First-principles data

(N2)(AsF5) (space group P1) by r2SCAN+rVV10 => conduction-band density-of-states effective mass 1.6 m0, 300 K effective density of conduction-band states N_C 5.2e+19 cm^-3, energy separation between the two lowest conduction bands 1.97 eV, hole effective mass 27 m0, hole DOS effective mass 31 m0, valence band effective density of states N_v at 300 K 4.4e+21 cm^-3
In5GaS6 (space group P21/m) by DFT (r2SCAN) => conduction-band density-of-states effective mass 0.60 m0, 300 K effective density of conduction-band states N_C 1.2e+19 cm^-3, energy separation between the two lowest conduction bands 0.18 eV, hole effective mass 0.62 m0, hole DOS effective mass 0.92 m0, valence band effective density of states N_v at 300 K 2.2e+19 cm^-3
GeCl4 (space group P21/c) by r2SCAN+rVV10 => conduction-band density-of-states effective mass 1.3 m0, 300 K effective density of conduction-band states N_C 3.6e+19 cm^-3, energy separation between the two lowest conduction bands 0.15 eV, hole effective mass 8.6 m0, hole DOS effective mass 9.7 m0, valence band effective density of states N_v at 300 K 7.6e+20 cm^-3
RbPbScF6 (space group Imma) by DFT (r2SCAN) => conduction-band density-of-states effective mass 0.90 m0, 300 K effective density of conduction-band states N_C 2.1e+19 cm^-3, energy separation between the two lowest conduction bands 0.78 eV, hole effective mass 2.5 m0, hole DOS effective mass 4.8 m0, valence band effective density of states N_v at 300 K 2.7e+20 cm^-3
CaTi2F10 (space group C2) by DFT (r2SCAN) => conduction-band density-of-states effective mass 22 m0, 300 K effective density of conduction-band states N_C 2.6e+21 cm^-3, energy separation between the two lowest conduction bands 0.06 eV, hole effective mass 14 m0, hole DOS effective mass 11 m0, valence band effective density of states N_v at 300 K 8.8e+20 cm^-3
BaAg2SnSe4 (space group Ama2) by r2SCAN+rVV10 => conduction-band density-of-states effective mass 0.20 m0, 300 K effective density of conduction-band states N_C 2.3e+18 cm^-3, energy separation between the two lowest conduction bands 0.84 eV, hole effective mass 0.93 m0, hole DOS effective mass 1.4 m0, valence band effective density of states N_v at 300 K 4.3e+19 cm^-3
Rb2CaEuP2 (space group P-4m2) by r2SCAN+rVV10 => conduction-band density-of-states effective mass 0.47 m0, 300 K effective density of conduction-band states N_C 8.2e+18 cm^-3, CB1–CB2 separation within the CBM spin channel 0.10 eV, splitting between the top valence band and the next same-spin band 0.00 eV
Li3PaSn2S6 (space group C2/m) by DFT (r2SCAN) => conduction-band density-of-states effective mass 13 m0, 300 K effective density of conduction-band states N_C 1.2e+21 cm^-3, energy separation between the two lowest conduction bands 0.10 eV, hole effective mass 0.54 m0, hole DOS effective mass 0.75 m0, valence band effective density of states N_v at 300 K 1.6e+19 cm^-3
RbZnBe3F9 (space group P-6c2) by DFT (r2SCAN) => conduction-band density-of-states effective mass 0.63 m0, 300 K effective density of conduction-band states N_C 1.2e+19 cm^-3, energy separation between the two lowest conduction bands 1.27 eV, hole effective mass 18 m0, hole DOS effective mass 24 m0, valence band effective density of states N_v at 300 K 3e+21 cm^-3
Cs2In2As2O7 (space group Imm2) by DFT (r2SCAN) => conduction-band density-of-states effective mass 1.1 m0, 300 K effective density of conduction-band states N_C 2.9e+19 cm^-3, energy separation between the two lowest conduction bands 1.08 eV, hole effective mass 5.1 m0, hole DOS effective mass 12 m0, valence band effective density of states N_v at 300 K 1.1e+21 cm^-3
Cu3Mg3(AsO4)4 (space group P2_1/c) by DFT (r2SCAN) => conduction-band density-of-states effective mass 8.2 m0, 300 K effective density of conduction-band states N_C 5.9e+20 cm^-3, CB1–CB2 separation within the CBM spin channel 0.00 eV, separation between the spin-up and spin-down conduction band minima 0.07 eV, hole effective mass 7.0 m0, hole DOS effective mass 8.7 m0
AlSiS3 (space group P-31m) by r2SCAN+rVV10 => conduction-band density-of-states effective mass 0.72 m0, 300 K effective density of conduction-band states N_C 1.5e+19 cm^-3, energy separation between the two lowest conduction bands 0.45 eV, hole effective mass 1.7 m0, hole DOS effective mass 6.1 m0, valence band effective density of states N_v at 300 K 3.8e+20 cm^-3